Relaxed structures from a DFT study of an O vacancy near the interface of Al2O3/SiO2 on Si(001)

They can include metastable forms and reference structures, such as a clean host or a free molecule. Learned potentials proposed many of the starting structures, and made any amorphous part.

A periodic cell (Al42H4O118Si118, charge +1, net moment 1 μB), relaxed in r2SCAN:
282
Lattice="10.8885 0 0 0 10.8885 0 -0.3053 0.1939 35.7492" pbc="T T T"
Si 7.145 7.019 0.035
Si 6.776 1.301 0.229
Si 1.073 6.542 0.214
Si 9.264 9.368 0.295
Si 4.454 10.072 0.365
Si 3.662 3.582 0.483
Si 9.828 4.293 0.517
Si 2.037 1.83 0.562
Si 5.525 8.215 1.407
Si 2.728 5.456 1.553
Si 8.226 5.574 1.637
Si 0.039 8.229 1.557
Si 8.204 0.068 1.653
Si 0.199 2.757 1.727
Si 5.533 2.759 1.655
Si 2.968 0.169 1.907
Si 4.146 6.877 2.831
Si 1.444 9.585 2.946
Si 9.629 1.403 2.977
Si 6.87 4.184 2.963
Si 9.592 6.919 3.016
Si 6.834 9.557 2.953
Si 1.454 4.185 3.093
Si 4.298 1.498 3.224
Si 8.256 2.798 4.323
Si 5.492 5.551 4.306
Si 2.81 8.209 4.297
Si 0.09 0.052 4.355
Si 0.047 5.532 4.402
Si 8.223 8.268 4.37
Si 2.837 2.855 4.468
Si 5.581 10.901 4.458
Si 1.44 1.434 5.728
Si 6.944 1.427 5.739
Si 9.585 4.146 5.74
Si 1.451 6.883 5.715
Si 6.86 6.888 5.704
Si 4.147 9.562 5.734
Si 9.605 9.611 5.732
Si 4.188 4.22 5.773
Si 2.793 0.064 7.091
Si 8.275 0.082 7.131
Si 0.081 2.792 7.114
Si 5.555 2.798 7.079
Si 2.796 5.547 7.128
Si 8.22 5.527 7.088
Si 0.085 8.24 7.081
Si 5.515 8.224 7.12
Si 4.174 1.439 8.429
Si 9.607 6.882 8.447
Si 9.627 1.427 8.49
Si 1.44 4.17 8.485
Si 6.869 4.171 8.457
Si 4.145 6.89 8.498
Si 1.44 9.588 8.452
Si 6.892 9.599 8.473
Si 5.491 0.058 9.825
Si 2.844 2.808 9.825
Si 8.25 2.826 9.797
Si 5.488 5.504 9.845
Si 8.266 8.235 9.85
Si 0.094 10.921 9.835
Si 0.075 5.549 9.856
Si 2.78 8.248 9.861
Si 1.497 1.394 11.122
Si 6.857 1.472 11.102
Si 9.586 4.178 11.181
Si 6.859 6.869 11.17
Si 4.136 9.583 11.232
Si 9.662 9.555 11.244
Si 4.138 4.186 11.269
Si 1.432 6.911 11.263
Si 8.241 0.127 12.412
Si 0.153 2.785 12.407
Si 5.553 2.795 12.557
Si 8.182 5.52 12.559
Si 5.499 8.186 12.576
Si 2.772 10.954 12.597
Si 2.758 5.558 12.679
Si 0.116 8.219 12.747
Si 9.635 1.488 13.701
Si 6.896 9.667 13.742
Si 4.157 1.453 13.877
Si 1.319 4.121 13.93
Si 6.894 4.127 13.983
Si 9.54 6.765 14.011
Si 4.184 6.872 14.097
Si 1.486 9.678 14.144
Si 8.693 3.099 15.111
Si 8.418 8.543 15.09
Si 5.439 10.847 15.128
Si 2.938 2.976 15.186
Si 10.374 4.897 15.229
Si 10.591 10.878 15.234
Si 5.266 5.149 15.377
Si 3.204 8.595 15.423
O 9.635 9.573 15.367
O 4.044 4.099 15.592
O 4.413 9.664 15.598
H 6.082 0.558 16.323
O 8.312 2.248 16.478
O 2.341 2.39 16.584
H -0.109 5.219 16.625
O 7.747 8.363 16.569
O 10.462 0.703 16.702
O 5.772 5.404 16.896
O 2.868 8.236 16.995
Si 9.207 1.364 17.529
O 7.896 6.259 18.036
Si 8.102 7.844 18.039
Si 2.576 2.397 18.182
O 3.846 10.426 18.231
Si 6.52 5.449 18.326
O 8.343 0.298 18.36
Si 3.23 8.937 18.413
O 9.83 2.469 18.531
O 4.148 2.026 18.55
O 9.593 8.074 18.627
O 1.622 1.304 18.884
O 2.3 3.852 18.857
O 6.938 4.033 18.985
O 7.09 8.682 19.106
O 1.83 9.088 19.241
Si 4.336 0.616 19.32
O 4.179 8.221 19.446
O 5.742 6.191 19.485
Al 7.615 10.374 19.705
O 5.844 0.254 19.891
Al 5.727 7.807 20.039
Si 9.954 2.738 20.098
O 0.104 3.94 20.31
Si 9.688 8.024 20.26
Si 1.722 4.052 20.367
Al 1.535 1.028 20.585
Si 7.063 3.805 20.587
O 9.184 9.552 20.63
O 3.484 0.697 20.75
O 10.547 1.344 20.837
O 8.536 3.104 20.766
Si 1.559 8.798 20.782
O 8.922 6.798 20.893
O 0.276 7.877 20.865
O 2.185 5.435 20.966
O 5.897 2.815 21.054
O 2.151 2.676 21.248
O 7.811 0.481 21.305
Al 6.243 1.178 21.437
O 1.363 10.283 21.514
O 7.157 5.039 21.669
O 6.02 8.252 21.673
Al 9.497 10.977 21.67
O 2.548 8.183 21.934
Al 8.821 5.617 22.159
Al 2.877 6.413 22.188
Al 3.544 1.926 22.251
O 4.504 5.873 22.545
O 5.138 1.146 22.803
O 9.881 4.508 22.893
Al 6.287 5.905 23.112
Al 2.341 9.921 23.086
Al 5.59 8.683 23.25
O 9.999 10.856 23.279
O 2.599 0.816 23.397
O 3.34 3.162 23.564
O 8.083 6.413 23.565
O 4.033 9.53 23.622
O 2.331 5.833 23.785
Al 3.98 4.773 23.956
O 5.845 4.526 24.107
O 6.406 10.04 24.133
Al 4.921 0.135 24.214
O 0.494 2.429 24.273
O 5.87 7.312 24.275
Al 10.114 3.716 24.378
Al 10.181 1.122 24.527
O -0.143 7.501 24.499
Al 2.2 2.178 24.551
O 1.655 9.413 24.644
Al 9.011 7.189 24.82
O 8.955 2.346 24.907
Al 1.033 6.239 24.869
O 8.841 8.934 25.079
Al -0.13 9.23 25.286
O -0.05 4.912 25.446
Al 7.349 9.666 25.576
O 4.052 4.678 25.737
Al 3.167 9.351 25.666
Al 5.886 4.267 25.844
O 4.16 10.947 25.797
O -0.161 11.016 25.805
O 3.805 7.728 25.934
O 5.762 2.328 26.009
Al 5.467 7.242 26.003
Al 7.625 2.202 26.195
O 2.635 2.159 26.26
O 7.602 3.981 26.32
O 7.693 0.293 26.358
O 8.901 6.674 26.521
O 1.518 6.47 26.554
O 6.307 8.688 26.67
O 6.266 5.874 26.754
Al 4.305 1.705 26.86
O -0.149 8.989 27.094
Al 0.26 5.279 27.238
Al 3.268 4.642 27.28
O 2.514 9.152 27.323
Al 7.972 5.375 27.353
Al 0.112 10.897 27.549
O 1.597 4.139 27.632
Al 2.644 7.391 27.563
Al 9.607 7.828 27.788
O 9.636 4.45 27.893
O -0.139 1.973 27.952
O 8.01 2.064 27.997
Al 1.599 2.343 27.965
O 4.156 3.276 28.032
O 3.858 6.119 28.023
Al 8.011 0.32 28.1
O 1.744 0.515 28.057
O 4.359 0.668 28.435
O 10.613 6.538 28.52
O 8.165 8.469 28.509
Al 6.44 8.608 28.495
Al 3.037 10.318 28.471
Al 9.412 2.862 28.631
O 9.583 10.656 28.654
O 4.682 8.963 28.911
O 6.679 10.684 29.048
O 8.061 5.703 29.338
O 2.297 7.22 29.437
O 5.96 6.984 29.506
Si 5.449 0.646 29.75
Al 9.875 5.299 29.716
Al 4.095 6.646 29.74
O 2.242 2.673 29.782
Al 4.019 3.216 29.798
O 9.254 3.623 30.236
O 2.832 9.852 30.174
O 5.338 2.154 30.27
O 0.748 4.792 30.332
Si 9.793 10.717 30.305
O 4.023 4.938 30.503
Si 7.083 6.35 30.495
Si 4.303 9.18 30.523
O 0.45 10.944 30.49
O 8.864 1.052 30.688
Al 1.194 6.69 30.733
Si 1.328 3.387 31.023
O 10.233 6.71 30.978
O 9.404 9.337 30.997
O 5.124 10.499 30.98
O 4.287 7.775 31.218
O 7.799 7.471 31.417
Al 1.627 10.136 31.396
Al 9.354 2.47 31.587
O 6.575 5.381 31.712
Si 9.322 7.891 31.665
O 0.202 2.567 31.776
O 1.148 8.485 31.928
O 2.576 3.616 32.086
Si 3.297 5.07 32.051
O 2.19 6.179 32.059
O 2.421 11.061 32.595
O 8.321 2.391 32.959
O 4.424 5.333 33.151
O 9.841 7.981 33.207
Si 6.033 5.357 33.268
Si 0.524 8.365 33.454
O 6.454 3.965 33.942
O 0.661 9.856 34.07
Si 1.974 10.838 34.101
Si 7.599 2.865 34.291
O 6.457 6.547 34.32
O 1.206 7.34 34.505
O 1.537 1.324 34.833
H 3.665 3.988 34.804
O 3.131 9.985 34.877
H 9.425 10.296 34.856
O 8.761 3.626 35.141
O 5.309 0.389 35.526
O 7.894 8.424 35.497
O 10.549 5.578 35.597

A periodic cell (Al42H4O118Si118), relaxed in r2SCAN:
282
Lattice="10.8885 0 0 0 10.8885 0 -0.3053 0.1939 35.7492" pbc="T T T"
Si 7.16 7.041 0.073
Si 6.766 1.309 0.248
Si 1.068 6.549 0.239
Si 9.281 9.375 0.33
Si 4.474 10.064 0.427
Si 3.669 3.588 0.503
Si 9.835 4.295 0.54
Si 2.06 1.829 0.581
Si 5.547 8.217 1.439
Si 2.733 5.465 1.563
Si 8.239 5.576 1.649
Si 0.05 8.232 1.584
Si 8.208 0.079 1.661
Si 0.211 2.758 1.726
Si 5.538 2.766 1.675
Si 2.985 0.179 1.936
Si 4.155 6.878 2.854
Si 9.639 1.408 2.99
Si 6.879 4.19 2.983
Si 9.601 6.92 3.042
Si 1.456 9.592 2.972
Si 6.85 9.567 2.983
Si 1.462 4.186 3.105
Si 4.308 1.51 3.257
Si 8.265 2.801 4.331
Si 5.499 5.551 4.321
Si 2.819 8.211 4.312
Si 0.092 0.055 4.366
Si 0.055 5.529 4.411
Si 8.236 8.272 4.384
Si 2.845 2.865 4.48
Si 5.587 10.906 4.472
Si 1.446 1.437 5.741
Si 1.46 6.88 5.729
Si 6.869 6.89 5.719
Si 6.956 1.428 5.753
Si 9.592 4.144 5.756
Si 4.196 4.222 5.794
Si 4.155 9.563 5.753
Si 9.615 9.611 5.752
Si 2.797 0.064 7.096
Si 8.283 0.082 7.139
Si 0.087 2.79 7.121
Si 5.561 2.795 7.086
Si 2.802 5.546 7.139
Si 8.225 5.524 7.093
Si 0.093 8.236 7.089
Si 5.522 8.222 7.127
Si 4.179 1.434 8.439
Si 9.633 1.425 8.503
Si 1.445 4.166 8.497
Si 6.875 4.167 8.467
Si 4.151 6.888 8.51
Si 9.614 6.877 8.458
Si 1.447 9.585 8.463
Si 6.897 9.597 8.485
Si 2.848 2.803 9.827
Si 8.254 2.821 9.801
Si 5.491 5.498 9.848
Si 0.097 10.915 9.839
Si 5.492 10.939 9.827
Si 0.077 5.542 9.861
Si 2.785 8.244 9.864
Si 8.271 8.23 9.85
Si 1.502 1.387 11.128
Si 6.859 1.462 11.107
Si 9.591 4.167 11.192
Si 6.864 6.861 11.174
Si 4.14 9.575 11.242
Si 4.142 4.178 11.274
Si 1.436 6.906 11.268
Si 9.664 9.55 11.251
Si 8.241 0.117 12.409
Si 0.154 2.771 12.409
Si 5.553 2.784 12.554
Si 8.183 5.51 12.559
Si 5.505 8.175 12.576
Si 2.773 10.944 12.598
Si 2.758 5.547 12.675
Si 0.117 8.211 12.746
Si 9.636 1.47 13.706
Si 6.902 9.654 13.748
Si 4.158 1.441 13.881
Si 1.321 4.108 13.931
Si 6.891 4.116 13.984
Si 9.54 6.754 14.013
Si 4.187 6.858 14.096
Si 1.486 9.668 14.151
Si 8.689 3.085 15.101
Si 8.422 8.527 15.089
Si 5.437 10.831 15.123
Si 2.938 2.966 15.18
Si 10.371 4.881 15.223
Si 10.59 10.859 15.232
Si 5.262 5.133 15.367
Si 3.206 8.579 15.409
O 9.635 9.554 15.404
O 4.04 4.086 15.614
O 4.415 9.648 15.611
H 6.076 0.539 16.323
O 8.307 2.239 16.48
O 2.337 2.375 16.584
H -0.118 5.197 16.623
O 7.743 8.329 16.572
O 10.463 0.691 16.706
O 5.774 5.391 16.893
O 2.871 8.21 16.989
Si 9.203 1.351 17.518
Si 8.096 7.816 18.039
O 7.888 6.232 18.067
Si 2.564 2.38 18.176
O 3.819 10.414 18.23
Si 6.505 5.423 18.324
O 8.34 0.286 18.362
Si 3.225 8.913 18.401
O 9.821 2.451 18.535
O 4.135 2.013 18.563
O 9.585 8.042 18.638
O 1.611 1.287 18.886
O 2.283 3.831 18.864
O 6.922 4.007 18.991
O 7.085 8.657 19.114
O 1.824 9.044 19.235
Si 4.319 0.596 19.317
O 4.183 8.222 19.445
O 5.718 6.16 19.485
Al 7.603 10.355 19.691
O 5.828 0.231 19.887
Al 5.72 7.776 20.036
Si 9.94 2.715 20.099
O 0.088 3.915 20.327
Si 9.677 7.998 20.268
Si 1.707 4.025 20.372
Al 1.522 1.002 20.581
Si 7.05 3.78 20.59
O 9.177 9.528 20.633
O 3.471 0.671 20.753
O 10.534 1.319 20.839
O 8.524 3.08 20.775
Si 1.554 8.76 20.775
O 8.91 6.783 20.921
O 0.266 7.847 20.87
O 2.168 5.405 20.979
O 5.885 2.791 21.065
O 7.794 0.452 21.302
O 2.137 2.65 21.255
Al 6.225 1.15 21.432
O 1.355 10.249 21.504
O 7.144 5.013 21.676
O 5.997 8.179 21.687
Al 9.48 10.955 21.664
O 2.539 8.146 21.933
Al 8.803 5.593 22.175
Al 2.861 6.376 22.203
Al 3.528 1.895 22.25
O 4.485 5.815 22.556
O 5.122 1.113 22.802
O 9.86 4.489 22.921
Al 6.269 5.867 23.12
Al 2.323 9.897 23.073
Al 5.556 8.633 23.253
O 9.977 10.84 23.277
O 2.568 0.792 23.391
O 3.332 3.128 23.573
O 8.058 6.376 23.59
O 4.01 9.505 23.62
O 2.314 5.799 23.804
Al 3.979 4.731 23.966
O 5.854 4.477 24.119
O 6.384 9.989 24.122
Al 4.916 10.989 24.211
O 0.475 2.424 24.277
O 5.821 7.261 24.284
Al 10.091 3.702 24.41
Al 10.157 1.116 24.517
Al 2.179 2.152 24.549
O -0.165 7.475 24.497
O 1.632 9.387 24.626
Al 8.994 7.156 24.834
O 8.934 2.327 24.94
Al 1.014 6.223 24.879
O 8.82 8.898 25.061
Al -0.153 9.22 25.259
O -0.086 4.912 25.474
Al 7.315 9.596 25.568
O 4.064 4.668 25.744
Al 3.139 9.339 25.654
O 4.138 10.927 25.787
O -0.145 11.008 25.774
Al 5.9 4.209 25.858
O 3.747 7.705 25.919
O 5.758 2.276 26.017
Al 5.401 7.177 26.012
Al 7.619 2.1 26.265
O 2.63 2.151 26.257
O 7.689 0.205 26.35
O 7.582 3.894 26.437
O 1.474 6.491 26.567
O 8.853 6.689 26.558
O 6.219 8.645 26.646
O 6.268 5.83 26.74
Al 4.293 1.679 26.859
O -0.158 9.005 27.067
Al 3.287 4.652 27.29
Al 0.247 5.296 27.267
O 2.488 9.164 27.314
Al 7.959 5.35 27.376
Al 0.152 10.935 27.509
O 1.614 4.172 27.628
Al 2.619 7.402 27.555
O -0.106 2.02 27.841
Al 9.587 7.881 27.773
O 9.629 4.455 27.918
O 8.066 1.871 28.021
Al 1.621 2.368 27.95
O 4.151 3.275 28.036
O 3.879 6.154 27.998
O 1.753 0.531 28.086
Al 8.087 10.932 28.098
O 8.154 8.821 28.283
O 4.348 0.67 28.436
O 10.556 6.576 28.547
Al 6.378 8.701 28.461
Al 3.031 10.307 28.485
Al 9.41 2.813 28.574
O 9.74 10.748 28.717
O 4.614 8.982 28.898
O 6.644 10.658 29.037
O 8.058 5.745 29.354
O 2.284 7.202 29.424
O 5.999 7.081 29.473
Si 5.448 0.655 29.742
Al 9.858 5.259 29.731
Al 4.093 6.67 29.722
O 2.233 2.677 29.765
Al 4.011 3.219 29.808
O 9.238 3.544 30.196
O 2.803 9.845 30.191
O 5.34 2.162 30.263
O 0.745 4.783 30.291
Si 9.895 10.72 30.364
O 4.051 4.961 30.479
Si 7.082 6.421 30.503
Si 4.279 9.193 30.529
Al 1.182 6.68 30.735
O 0.508 11.05 30.679
O 9.602 9.202 30.778
O 8.869 0.922 30.86
Si 1.327 3.393 31.013
O 10.22 6.617 31.044
O 5.111 10.507 30.971
O 4.294 7.775 31.2
O 7.814 7.576 31.366
Al 1.671 10.131 31.484
Al 9.344 2.436 31.604
Si 9.364 7.881 31.641
O 6.582 5.472 31.726
O 0.191 2.63 31.804
O 1.169 8.454 31.931
O 2.621 3.605 32.032
Si 3.321 5.071 32.034
O 2.188 6.152 32.041
O 2.571 11.002 32.648
O 8.295 2.446 32.958
O 4.432 5.355 33.137
O 9.833 8.058 33.181
Si 6.039 5.406 33.293
Si 0.529 8.377 33.459
O 6.459 4.008 33.946
O 0.697 9.886 34.015
Si 2.046 10.822 34.139
Si 7.59 2.892 34.31
O 6.449 6.592 34.339
O 1.179 7.349 34.512
O 1.6 1.318 34.839
H 3.678 3.987 34.823
H 9.473 10.296 34.897
O 3.13 9.928 34.958
O 8.762 3.637 35.152
O 5.3 0.392 35.538
O 7.918 8.433 35.505
O 10.55 5.584 35.605

A periodic cell (Al42H4O118Si118), relaxed in r2SCAN:
282
Lattice="10.8885 0 0 0 10.8885 0 -0.3053 0.1939 35.7492" pbc="T T T"
Si 7.085 7.245 0.037
Si 1.006 6.436 0.178
Si 9.156 9.616 0.413
Si 4.372 10.146 0.412
Si 9.753 4.174 0.52
Si 2.001 1.768 0.585
Si 2.834 5.327 1.419
Si 8.207 5.592 1.538
Si 0.001 8.254 1.549
Si 5.547 8.339 1.472
Si 0.196 2.722 1.762
Si 8.041 0.256 1.935
Si 6.327 2.103 1.92
Si 2.964 0.188 1.987
Si 4.209 6.8 2.772
Si 1.573 4.117 3.05
Si 7.052 4.088 2.978
Si 9.625 6.854 2.991
Si 1.493 9.512 2.975
Si 9.731 1.363 3.123
Si 6.879 9.503 3.116
Si 4.451 1.41 3.247
Si 5.567 5.442 4.25
Si 2.88 8.116 4.285
Si 2.966 2.798 4.435
Si 8.412 2.797 4.442
Si 0.145 5.473 4.355
Si 8.303 8.167 4.412
Si 0.184 10.852 4.418
Si 5.614 10.817 4.584
Si 1.56 1.373 5.734
Si 1.51 6.824 5.716
Si 6.923 6.779 5.707
Si 7.019 1.393 5.779
Si 9.733 4.128 5.812
Si 4.261 4.172 5.779
Si 4.185 9.455 5.796
Si 9.667 9.539 5.774
Si 0.202 2.728 7.135
Si 5.618 2.752 7.098
Si 2.859 5.489 7.127
Si 8.302 5.471 7.114
Si 5.585 8.122 7.133
Si 0.152 8.173 7.101
Si 2.859 10.881 7.124
Si 8.339 10.914 7.153
Si 4.246 1.376 8.45
Si 9.709 1.369 8.502
Si 1.53 4.109 8.515
Si 6.944 4.112 8.477
Si 4.205 6.817 8.522
Si 9.674 6.828 8.479
Si 1.496 9.527 8.48
Si 6.954 9.527 8.484
Si 2.919 2.741 9.847
Si 8.321 2.761 9.803
Si 5.554 10.874 9.831
Si 5.553 5.437 9.859
Si 0.14 5.483 9.868
Si 2.841 8.186 9.872
Si 8.332 8.183 9.867
Si 0.153 10.858 9.856
Si 1.559 1.33 11.143
Si 6.922 1.402 11.104
Si 9.649 4.114 11.196
Si 6.917 6.814 11.18
Si 4.205 4.122 11.287
Si 1.485 6.858 11.279
Si 4.19 9.524 11.25
Si 9.72 9.501 11.272
Si 8.298 0.07 12.42
Si 0.208 2.718 12.418
Si 5.61 2.719 12.553
Si 8.24 5.465 12.558
Si 5.556 8.13 12.58
Si 2.822 10.885 12.62
Si 2.81 5.502 12.675
Si 0.168 8.161 12.773
Si 9.689 1.423 13.72
Si 6.946 9.616 13.749
Si 4.206 1.394 13.891
Si 1.367 4.07 13.93
Si 6.94 4.066 13.963
Si 9.576 6.712 14.034
Si 4.23 6.82 14.096
Si 1.535 9.618 14.191
Si 8.73 3.048 15.094
Si 8.449 8.492 15.105
Si 5.488 10.79 15.134
Si 2.982 2.931 15.176
Si 10.416 4.836 15.229
Si 5.309 5.089 15.33
Si 10.624 10.815 15.261
Si 3.268 8.531 15.448
O 9.675 9.504 15.426
O 4.094 4.041 15.613
O 4.475 9.603 15.632
H 6.134 0.501 16.33
O 8.32 2.206 16.467
O 2.356 2.358 16.576
H -0.069 5.141 16.631
O 7.735 8.331 16.58
O 10.469 0.654 16.731
O 5.849 5.375 16.836
O 2.97 8.16 17.039
Si 9.205 1.33 17.522
O 7.898 6.251 18.099
Si 8.087 7.836 18.053
Si 2.562 2.386 18.17
O 3.82 10.421 18.239
Si 6.513 5.428 18.293
O 8.325 0.281 18.368
Si 3.259 8.911 18.442
O 9.804 2.444 18.534
O 4.13 2.023 18.57
O 9.576 8.088 18.636
O 2.268 3.845 18.839
O 1.603 1.298 18.881
O 6.92 4.021 18.979
O 7.073 8.662 19.146
O 1.826 9.025 19.223
Si 4.309 0.608 19.328
O 5.656 6.17 19.4
O 4.199 8.302 19.561
Al 7.588 10.372 19.706
O 5.816 0.242 19.911
Si 9.918 2.734 20.093
Al 5.729 7.738 20.067
O 0.065 3.937 20.302
Si 1.683 4.053 20.343
Si 9.658 8.032 20.265
Al 1.508 1.034 20.579
Si 7.035 3.807 20.579
O 9.157 9.558 20.642
O 3.456 0.698 20.759
O 10.519 1.348 20.845
O 8.503 3.098 20.773
Si 1.534 8.782 20.766
O 2.124 5.444 20.941
O 8.88 6.818 20.901
O 0.242 7.877 20.871
O 5.866 2.821 21.049
O 2.121 2.686 21.236
O 7.778 0.476 21.321
Al 6.215 1.19 21.441
O 1.333 10.278 21.48
O 7.109 5.056 21.641
Al 9.47 10.982 21.67
O 6.025 7.984 21.762
O 2.497 8.172 21.939
Al 3.508 1.939 22.24
Al 8.754 5.644 22.165
Al 2.799 6.403 22.184
O 4.419 5.842 22.52
O 5.103 1.17 22.804
O 9.813 4.541 22.903
Al 6.206 5.972 23.053
Al 2.294 9.936 23.057
Al 5.521 8.649 23.251
O 9.978 10.865 23.282
O 2.534 0.837 23.373
O 3.991 9.555 23.544
O 3.301 3.172 23.558
O 8.008 6.451 23.562
O 2.26 5.839 23.788
Al 3.949 4.778 23.941
O 5.82 4.559 24.077
O 6.349 10.019 24.098
Al 4.875 11.017 24.185
O 0.438 2.487 24.255
O 5.745 7.294 24.303
Al 10.044 3.758 24.392
Al 10.13 1.174 24.5
Al 2.141 2.201 24.526
O 10.678 7.546 24.476
O 1.603 9.444 24.617
Al 8.946 7.223 24.806
O 8.893 2.37 24.911
Al 0.964 6.288 24.855
O 8.776 8.966 25.044
Al -0.2 9.295 25.233
O -0.143 4.982 25.45
Al 7.27 9.651 25.558
O 4.028 4.723 25.72
Al 3.075 9.406 25.681
O -0.169 0.19 25.761
Al 5.87 4.272 25.812
O 4.098 10.968 25.764
O 3.69 7.78 25.932
O 5.714 2.341 26.006
Al 5.338 7.223 26.023
O 2.585 2.195 26.237
Al 7.575 2.155 26.242
O 7.641 0.262 26.339
O 7.556 3.955 26.387
O 1.417 6.565 26.544
O 8.787 6.766 26.532
O 6.166 8.703 26.631
O 6.216 5.872 26.734
Al 4.248 1.741 26.845
O -0.225 9.09 27.054
Al 0.198 5.364 27.236
Al 3.245 4.706 27.263
Al 7.91 5.411 27.34
O 2.414 9.228 27.33
Al 2.556 7.461 27.55
Al 0.099 11.002 27.501
O 1.565 4.238 27.592
Al 9.527 7.954 27.744
O -0.153 2.093 27.787
Al 1.573 2.433 27.92
O 9.58 4.526 27.885
O 8.02 1.934 28
O 4.081 3.325 28.026
O 3.82 6.21 27.979
O 1.695 0.596 28.093
Al 8.049 10.988 28.092
O 8.106 8.928 28.255
O 4.288 0.734 28.425
Al 6.317 8.799 28.435
Al 9.367 2.881 28.529
O 10.497 6.647 28.508
Al 2.969 10.37 28.499
O 9.703 10.862 28.744
O 4.55 9.077 28.887
O 6.592 10.736 29.027
O 7.996 5.811 29.312
O 5.937 7.174 29.39
O 2.236 7.253 29.423
Si 5.388 0.723 29.731
O 2.151 2.739 29.737
Al 9.805 5.329 29.691
Al 4.039 6.723 29.703
Al 3.936 3.275 29.8
O 9.196 3.608 30.15
O 2.739 9.891 30.206
O 5.272 2.227 30.257
O 0.704 4.859 30.273
Si 7.024 6.543 30.423
Si 9.872 10.818 30.393
O 4.033 5.018 30.462
Si 4.229 9.257 30.523
O 0.485 0.249 30.736
Al 1.144 6.722 30.746
O 9.617 9.281 30.764
O 8.836 0.988 30.938
Si 1.266 3.462 30.995
O 10.153 6.667 31.001
O 5.051 10.577 30.963
O 7.76 7.73 31.23
O 4.269 7.83 31.178
Al 1.6 10.124 31.504
Al 9.258 2.555 31.599
Si 9.307 7.948 31.577
O 6.49 5.689 31.692
O 0.114 2.755 31.821
O 1.078 8.433 31.916
O 2.609 3.633 31.97
Si 3.32 5.098 32.027
O 2.189 6.181 32.029
O 2.5 10.884 32.739
O 8.085 2.711 32.855
O 4.44 5.326 33.149
O 9.712 8.042 33.142
Si 6.005 5.739 33.273
Si 0.413 8.302 33.438
O 6.796 4.621 34.08
O 0.57 9.776 34.059
Si 7.407 3.129 34.235
Si 1.929 10.679 34.212
O 6.229 7.029 34.256
O 1.058 7.218 34.429
H 2.625 4.039 34.463
O 1.441 1.153 34.912
H 9.392 10.565 35.014
O 2.992 9.779 35.054
O 8.644 3.316 35.297
O 4.933 0.636 35.371
Si 5.374 2.259 35.462
O 7.874 8.632 35.536
O 10.508 5.434 35.566
Si 3.276 3.629 35.735
